Relaxed structures from a DFT study of interstitial B near the interface of amorphous Al2O3 on amorphous InGa3Zn2O8

They can include metastable forms and reference structures, such as a clean host or a free molecule. Learned potentials proposed many of the starting structures, and made any amorphous part.

A periodic cell (Al104BGa60In20O316Zn40, charge +1), relaxed in HSE06:
541
Lattice="11 11 0 -11 11 0 0 0 25.3497" pbc="T T T"
Ga -2.641 3.949 0.213
O 7.855 9.264 0.246
O -3.141 9.373 0.174
In 2.485 3.891 0.305
O 0.299 9.967 0.305
O 0.294 20.919 0.269
In 2.556 14.914 0.406
Zn -3.705 11.2 0.632
O 5.57 7.074 0.651
O -5.352 7.227 0.688
Zn 7.47 11.212 0.68
Zn 3.562 11.653 0.669
Zn -7.395 11.755 0.655
Ga -1.417 9.16 0.915
Ga 5.579 16.25 0.923
Ga 3.576 18.386 0.928
Ga 3.47 7.248 1.003
O 3.748 16.511 1.048
Ga -1.412 20.05 0.962
O -2.077 5.517 1.127
O -5.213 14.225 1.141
Ga -5.143 16.24 1.051
In -0.062 6.222 1.232
O 1.519 7.687 1.18
O 5.804 14.182 1.18
O 1.642 18.846 1.215
O 3.7 5.333 1.258
B -2.272 15.688 1.365
In 0.386 17.227 1.549
O -2.031 2.881 1.591
Zn -0.089 2.904 1.645
O 0.05 12.229 1.627
O -3.248 16.563 1.621
O 0.341 1.012 1.728
O -7.679 10.224 1.748
O 2.985 13.257 1.66
O -8.032 13.391 1.691
Zn 0.048 14.127 1.682
O 3.273 10.097 1.756
Zn 1.445 9.613 1.883
Zn -9.527 9.822 1.862
O -1.116 15.718 2.038
O -2.078 10.572 2.137
O 8.966 10.495 2.156
O -4.793 11.382 2.223
O 6.26 11.351 2.206
O -1.146 7.848 2.3
O 0.65 4.523 2.374
O 1.378 15.434 2.35
O -1.084 18.766 2.416
Ga -5.015 13.136 2.59
Ga 6.056 13.106 2.603
O -7.006 7.88 2.722
O -4.98 5.547 2.764
Zn -2.701 6.439 2.76
O 3.879 7.769 2.775
O -5.315 16.459 3.027
Zn 3.954 4.608 3.131
O -3.73 8.043 3.117
O 7.101 8.065 3.119
Ga -0.752 11.445 3.093
Ga 10.265 11.39 3.112
Zn -2.551 17.71 3.218
Zn -2.33 3.701 3.27
Ga -5.352 7.32 3.331
Ga -7.123 9.913 3.447
Ga 5.521 7.293 3.481
O 0.344 9.905 3.534
Ga 3.803 9.919 3.486
In -3.718 10.05 3.501
In 7.213 10.049 3.533
Ga -8.256 13.022 3.465
Ga 2.855 13.07 3.454
O -3.575 13.617 3.629
O 0.413 20.889 3.587
O -6.405 13.67 3.798
O 0.988 17.709 3.77
O 0.843 6.789 3.939
Ga -0.367 8.164 3.95
O 7.295 13.45 3.921
O 4.676 13.571 3.859
Zn 4.836 15.598 3.907
Zn -3.898 15.479 3.978
Ga -0.169 19.145 4.017
Ga 1.091 4.877 4.12
O 2.827 11.402 4.121
Ga 1.439 15.78 4.15
O -8.098 11.391 4.167
Zn 2.866 18.152 4.224
O -1.007 1.816 4.281
O -2.307 5.264 4.303
O -0.905 12.82 4.313
Zn 2.697 7.194 4.35
O -5.581 9.777 4.413
O 5.342 9.775 4.452
O 1.679 2.97 4.578
O 2.946 5.24 4.638
O 1.862 13.956 4.691
O 3.202 16.273 4.734
O -2.611 16.616 4.763
O -2.434 10.807 4.943
O -8.064 8.925 4.972
O 2.859 8.984 5.031
O 8.601 10.662 4.974
Ga -2.691 12.712 5.049
O -5.857 7.241 5.14
Zn -9.375 10.386 5.143
Zn 1.514 10.442 5.094
O 4.972 7.273 5.246
Ga 8.297 12.521 5.205
Ga -5.689 13.566 5.536
O -1.04 8.111 5.622
Ga 5.469 13.474 5.58
O 5.922 15.271 5.625
O -4.964 15.231 5.726
O -0.858 19.055 5.679
O 0.56 15.73 5.826
Zn -0.316 2.872 5.884
O 0.434 4.712 5.867
O -4.443 12.268 5.856
Zn -0.285 13.927 5.851
Ga -6.424 8.854 5.959
Ga 4.469 8.89 6.047
O 6.625 12.155 6.089
In -3.195 5.003 6.215
Zn 4.823 5.733 6.286
Zn 4.787 16.867 6.397
O -2.261 2.859 6.489
In 2.352 3.913 6.535
O -2.24 13.9 6.477
Zn -0.304 6.42 6.571
In 2.441 14.839 6.642
In 9.138 9.599 6.738
In -1.876 9.712 6.686
O 0.516 10.351 6.684
O -7.053 13.489 6.744
In -3.186 16.053 6.706
Zn -0.212 17.34 6.653
O 0.596 21.329 6.711
O 4.078 13.463 6.793
O -6.525 10.489 6.936
O 4.507 10.483 7.045
Ga -4.749 10.934 7.125
O -3.92 9.31 7.18
O 7.12 9.216 7.3
O 1.302 7.125 7.443
Ga 6.289 10.833 7.361
O 0.939 2.484 7.47
O -1.834 5.774 7.472
O 0.947 13.484 7.505
O 1.384 18.099 7.504
O -4.704 6.07 7.639
O 3.616 5.124 7.697
O -4.789 17.138 7.668
O -6.767 8.098 7.758
Ga 0.818 8.808 7.77
Zn -9.488 11.619 7.814
Zn 1.484 11.594 7.833
O 3.647 16.107 7.769
O -1.65 16.817 7.764
Ga 0.884 19.783 7.794
O 4.142 8.133 7.878
O -2.041 11.329 8.098
O 8.935 11.296 8.098
Ga -6.544 12.972 8.436
In -2.931 13.214 8.444
O -0.919 8.885 8.471
Ga 4.486 12.944 8.501
In 8.059 13.226 8.477
O -0.855 19.867 8.498
Ga -7.115 9.842 8.65
O -4.857 12.196 8.55
Zn 2.86 6.748 8.664
In -4.803 7.9 8.733
O 6.162 12.171 8.7
Zn 2.926 17.742 8.731
In 6.143 7.894 8.844
Ga 3.832 9.855 8.753
O -3.85 15.071 8.815
O -8.94 9.598 8.9
O 1.966 9.673 8.867
O -7.816 11.791 8.92
Ga -5.596 15.897 8.917
Ga 5.448 15.882 8.935
O -3.881 4.016 9.006
O 3.173 11.796 8.966
Ga 0.372 2.761 9.25
Zn -2.223 5.138 9.229
Ga 0.366 13.765 9.277
O -1.355 3.237 9.527
Zn -2.122 16.095 9.473
O -1.375 14.211 9.572
O 0.283 0.905 9.746
O -5.546 9.716 9.65
O 5.459 9.737 9.698
O -6.469 14.341 9.653
O 4.52 14.334 9.689
O 1.633 3.977 9.834
Ga -1.394 10.952 9.811
Ga 9.628 10.956 9.81
O 0.249 11.922 9.788
Ga -1.519 7.937 9.914
O 1.619 14.984 9.86
Ga -1.507 18.917 9.918
O -6.158 6.341 9.957
O 4.856 6.321 9.992
O -3.242 7.366 9.969
O -3.228 18.338 9.997
O -0.968 6.256 10.371
Zn -9.037 11.092 10.4
Zn 1.92 11.115 10.428
Zn -4.7 11.24 10.516
O 2.063 6.963 10.593
Zn 6.33 11.259 10.588
O -2.806 12.009 10.559
O 8.235 12.016 10.576
O -0.951 17.304 10.58
O 2.123 17.961 10.651
Ga 3.103 3.372 10.831
Ga 3.1 14.368 10.845
O -1.199 9.489 11.003
O -1.204 20.489 11.002
In 0.729 5.44 11.152
In 0.79 16.445 11.216
O 2.979 9.805 11.316
O -8.015 9.823 11.37
O -8.53 12.795 11.562
O 2.463 12.791 11.574
In -1.858 2.594 11.675
Zn -3.149 6.323 11.733
In -1.849 13.549 11.704
Ga 4.476 6.364 11.795
Zn -3.109 17.345 11.79
Ga 4.445 17.389 11.765
Ga 2.202 8.284 11.898
Ga 2.216 19.307 11.941
O -0.022 3.559 11.966
O 3.578 4.681 12.049
O -5.655 12.023 12.044
O -0.029 14.556 11.997
O -2.787 4.457 12.149
O 5.337 12.027 12.08
O -2.809 15.435 12.121
O 3.548 15.697 12.054
O -4.911 6.9 12.416
O 6.105 6.909 12.44
Zn 3.717 11.123 12.541
Zn -7.282 11.148 12.562
O -0.678 1.121 12.85
Ga -1.127 20.099 12.847
Ga 1.111 1.557 12.851
Ga -1.134 9.093 12.855
O -0.672 12.088 12.858
Ga 1.113 12.545 12.861
O 3.504 7.468 12.975
O -2.491 7.841 12.965
O 0.645 8.325 13.004
O 3.513 18.475 13.002
O -2.489 18.857 13.002
O 0.644 19.322 13.021
O 0.626 5.649 13.271
O 0.667 16.631 13.322
Ga -4.795 12.844 13.405
Ga 6.196 12.861 13.432
Ga -4.25 8.234 13.545
O -9 11.082 13.544
O 2.011 11.06 13.53
Ga 6.753 8.25 13.568
O -2.952 13.097 13.618
O 8.04 13.11 13.626
Al 0.06 4.059 13.681
O -4.991 14.653 13.68
O 6.004 14.67 13.681
Al 0.074 15.047 13.715
Al -3.169 4.088 13.835
O -4.427 10.027 13.788
O 6.558 10.04 13.795
Zn -6.864 15.132 13.779
Al -3.169 15.08 13.825
Zn 4.136 15.152 13.779
O 1.294 2.876 14.085
O 1.308 13.855 14.092
Al 0.721 7.048 14.278
Al 0.725 18.052 14.299
O -1.266 10.016 14.441
O 9.731 10.032 14.427
O -1.44 4.028 14.599
Ga -1.533 11.933 14.606
Ga 9.456 11.949 14.59
O -1.446 15.02 14.597
O -3.48 5.597 14.799
Al -7.234 7.497 14.85
Al 3.761 7.486 14.827
O -3.479 16.591 14.798
O 4.239 5.7 15.024
O 4.23 16.703 15.032
O -5.196 7.604 15.1
O 5.8 7.607 15.109
O -7.599 9.303 15.096
O 3.401 9.285 15.093
O -5.463 12.347 15.109
O 5.531 12.359 15.134
Al -8.967 10.465 15.175
Al 2.047 10.466 15.168
O 2.116 6.767 15.259
O -0.644 7.272 15.331
Al -4.501 10.831 15.323
Al 6.493 10.842 15.332
O 2.115 17.788 15.286
O -0.653 18.272 15.333
O 3.327 3.425 15.5
O 3.321 14.428 15.512
Al -5.096 5.781 15.633
Al -5.093 16.782 15.635
Al -2.205 6.484 15.742
Al -2.211 17.486 15.748
O -0.44 1.903 15.897
Al 1.461 2.511 15.857
Al 2.589 5.115 15.893
Al -1.011 8.984 15.943
O -2.908 11.363 15.914
O 8.088 11.365 15.914
O -0.426 12.899 15.898
Al 1.486 13.511 15.863
Al 2.579 16.123 15.886
Al -1.024 19.989 15.917
O 0.714 9.648 16.044
O -8.701 11.962 16.047
O 2.33 11.958 16.05
O 0.893 4.276 16.146
O -2.691 8.209 16.096
O 0.878 15.274 16.124
O -2.696 19.218 16.093
O 0.695 20.638 16.05
Al -6.173 13.687 16.159
Al 4.819 13.695 16.184
Al -1.128 3.562 16.4
Al -1.106 14.566 16.4
O -5.221 9.794 16.525
O 5.776 9.797 16.528
O -5.133 15.113 16.487
O 5.863 15.116 16.486
Al -4.365 8.203 16.737
Al 6.634 8.211 16.742
Al 4.113 9.346 16.734
Al -6.889 9.36 16.742
O -1.95 5.17 16.932
O -2.821 13.856 16.941
O -1.937 16.172 16.936
O -2.838 2.856 16.95
O -6.894 7.645 16.988
O 4.113 7.637 17.01
O -4.244 6.361 17.175
O -4.228 17.363 17.174
Al -3.597 15.398 17.349
Al -3.611 4.404 17.36
Al -2.936 12.201 17.48
Al 8.052 12.198 17.484
O 2.719 5.305 17.632
O -8.078 10.185 17.616
O 2.953 10.186 17.632
O -6.623 12.906 17.63
O 2.714 16.311 17.619
O 4.394 12.933 17.677
O 1.616 2.514 17.817
Al 1.203 9.611 17.78
O 1.634 13.526 17.811
Al 1.18 20.597 17.789
Al -8.261 12.005 17.913
Al 2.77 12.011 17.925
O -0.716 9.108 18.111
Al 2.96 17.979 18.145
O -0.718 20.087 18.15
O -0.62 3.449 18.225
Al 1.246 4.338 18.21
Al 2.954 6.977 18.155
O 1.487 7.945 18.23
O -0.609 14.457 18.24
Al 1.278 15.344 18.241
O -4.365 11.596 18.328
O 6.629 11.598 18.344
O 1.493 18.942 18.265
O -4.061 8.513 18.463
O 6.942 8.528 18.465
O -1.535 11.817 18.488
O 9.442 11.793 18.495
Al 0.003 1.789 18.557
O 0.199 5.727 18.576
O -10.04 11.182 18.608
O 0.989 11.199 18.598
Al 0.03 12.806 18.569
O 0.214 16.723 18.608
Al -3.65 6.815 18.927
Al -3.657 17.83 18.927
Al -1.441 5.045 18.968
Al -0.156 7.423 18.958
Al -1.428 16.049 18.971
Al -0.156 18.42 18.992
O -3.391 4.756 19.081
O -1.912 6.852 19.097
O -3.396 15.727 19.078
O -1.92 17.836 19.111
Al -5.803 12.492 19.16
Al 5.226 12.526 19.22
Al -1.43 10.25 19.34
Al -4.529 10.026 19.38
Al 6.477 10.047 19.399
Al 9.547 10.228 19.36
O -6.201 9.331 19.588
O -7.514 11.887 19.644
O 4.833 9.33 19.671
O 3.498 11.892 19.674
O 3.544 6.812 19.789
O 3.607 17.792 19.752
O 1.925 4.247 20.017
O 6.035 6.408 20.046
O 2.017 15.247 20.005
O -4.926 6.415 20.087
O -4.999 13.859 20.076
O 6.059 13.886 20.131
O 8.055 10.04 20.246
O -2.932 10.075 20.206
O 0.517 1.862 20.277
O 0.581 12.895 20.284
Al -4.813 15.659 20.429
Al -9.956 11.124 20.495
Al 1.104 11.139 20.476
Al 6.246 15.678 20.511
Al -5.994 7.815 20.584
Al 5.004 7.8 20.647
O -8.835 9.725 20.592
O 2.195 9.707 20.574
O -5.23 11.395 20.598
O 5.816 11.44 20.638
O -1.138 4.694 20.702
O 0.285 7.476 20.679
Al -7.145 10.414 20.661
Al 3.868 10.426 20.693
O -1.127 15.71 20.736
O 0.261 18.457 20.718
Al 3.001 5.468 20.763
O -0.452 10.325 20.77
Al 3.072 16.477 20.77
O -0.493 21.288 20.805
Al 1.362 3.042 21.19
Al 1.482 14.047 21.204
O 4.434 4.559 21.311
Al -4.424 12.755 21.403
O 4.485 15.584 21.383
Al 0.147 5.809 21.54
Al 1.836 8.12 21.52
O -4.649 8.577 21.539
Al 6.656 12.797 21.474
Al 1.821 19.137 21.536
O 6.37 8.51 21.618
Al 0.228 16.788 21.587
O -7.289 8.267 21.836
O -2.724 13.165 21.815
O 1.911 6.227 21.914
O 3.688 8.213 21.888
Al -3.278 9.518 21.851
Al 7.721 9.5 21.906
Al -2.171 14.92 21.898
O -3.74 15.786 21.907
O 1.992 17.294 21.883
O -3.718 4.846 22.021
O 8.335 13.293 21.979
Al -2.064 4.129 22.126
O -8.262 13.406 22.16
O 2.839 13.404 22.195
O -9.925 11.349 22.298
O 1.147 11.354 22.267
O 0.521 3.975 22.389
O 0.73 15.077 22.371
O -7.011 10.94 22.481
O 4.01 10.891 22.508
Al -0.236 10.148 22.572
Al -6.825 14.337 22.551
Al 4.245 14.368 22.649
Al -0.292 21.128 22.615
O -1.786 9.041 22.687
O -1.041 6.027 22.832
O -3.812 11.023 22.836
O -5.34 13.383 22.788
O -1.802 19.974 22.762
O 7.207 11.022 22.873
O 5.728 13.42 22.853
O 0.934 8.8 23.044
Al -8.455 11.821 23.015
Al 2.591 11.831 23.041
O -0.749 17.02 23.055
O 0.899 19.79 23.066
O 5.118 6.383 23.316
Al -2.468 12.206 23.336
Al -4.342 16.701 23.318
Al -4.324 5.771 23.41
O -5.88 6.431 23.398
Al -6.697 7.933 23.428
Al -1.627 7.477 23.542
Al 4.3 7.876 23.474
Al 5.476 10.745 23.528
Al -5.546 10.817 23.488
Al 8.501 12.298 23.471
O -1.651 14.666 23.587
Al -1.574 18.42 23.641
O -0.944 11.452 23.802
O -1.703 3.764 23.926
O 10.019 11.453 23.88
Al 0.05 4.027 24.041
O -3.313 7.119 23.983
Al 0.046 15.295 23.962
O -3.278 17.962 24.041
O -5.532 9.163 24.108
O 5.487 9.079 24.15
O -6.991 14.426 24.315
O 4.121 14.447 24.409
O -8.008 8.041 24.602
O -4.397 15.398 24.566
O 2.985 7.946 24.655
O -8.832 11.634 24.693
O 2.107 11.709 24.697
Al -5.339 13.678 24.687
O -4.288 4.616 24.818
Al 1.144 8.392 24.789
O -3.308 12.822 24.806
Al 5.758 13.533 24.767
Al 1.15 19.384 24.808
O 5.173 11.8 24.911
O -5.742 11.881 24.914
O 7.568 12.851 24.874
O 0.951 5.184 25.011
O -0.652 7.762 24.998
Al 6.675 8.083 25.031
Al -4.329 8.19 24.989
O 0.422 13.798 25.021
O 0.542 2.638 25.055
Ga -2.708 14.576 25.101
O 1.012 16.27 25.108
O -0.65 18.693 25.138
Al 0.43 0.773 25.193
Al 0.381 11.918 25.173
